tetragonal GaIn3As4 (space group I4/mmm, #139) | LDA | average DOS within approximately ±0.2 eV of the Fermi level: 0.556 states/eV per atom
tetragonal Mo3V5 (space group P4/mmm, #123) | RPA@r²SCAN | ΔH_f: -0.07 eV/atom
tetragonal CoFeNb2Zr2 (space group P42_12, #90) | PET-OMat-S (machine-learned potential) (remark: without LO-TO splitting) | highest phonon wavenumber at q = 0 (without LO–TO splitting): 245 cm^-1
monoclinic Al2In2BP5 (space group Cm, #8), (010)-plane biaxial strain: +2.4% | r²SCAN | volume per atom: 21.0 Å3/atom
cubic Ni3W (space group Pm-3n, #223) | PET-OMat-S (machine-learned potential) | volume per atom: 12.1 Å3/atom
triclinic AuAgBaSiTe3Se (space group P1, #1) | evGW@r²SCAN | theoretical VBM–CBM gap: 1.27 eV
monoclinic Nb2FeS6 (space group Cm, #8), +1.6% uniaxial deformation along [010], cell otherwise fixed | LDA | theoretical VBM–CBM gap: 1.08 eV
orthorhombic NiRuMoW (space group Pmm2, #25) | HSE06 (remark: doubtful: it includes the strain energy of another functional's geometry) | ΔH_f: 0.14 eV/atom
LaFeSi3 (space group I4mm) | r²SCAN | ΔH_f: -0.47 eV/atom
CrPdP (space group P-62m), spins parallel | PBEsol | volume per atom: 13.6 Å3/atom
monoclinic TaAl2C2 (space group C2/c, #15) | r²SCAN | Debye characteristic temperature from elastic data: 488.0 K
orthorhombic Zn6Te5O (space group I222, #23) | LDA | theoretical VBM–CBM gap: 0.00 eV